Computed values

Q: What does LDA give for VIrRhCo [Pmmm] (at 2 GPa)?
A: The average DOS within approximately ±0.2 eV of the Fermi level is 0.605 states/eV per atom and the average Fermi velocity is 4.245 10⁵ m/s.

Q: What does M06 give for ordered NaInS₁.₅Te₀.₅ [C2, #5]?
A: The calculated direct band gap is 3.320 eV.

Q: What does TASK give for the V-Co compound VCo₇ [P6̄m2, #187] (remark: doubtful)?
A: The average DOS within approximately ±0.2 eV of the Fermi level is 0.715 states/eV per atom, the spin polarization P close to the Fermi level is -68.28 % and the maximum local spin moment is 2.314 μB.

Task: estimate the HSE06+D3 result for SiH₃Cl (chlorosilane) [Cmc2₁, #36] (pressurized to 1 GPa).
Answer: calculated direct band gap 6.872 eV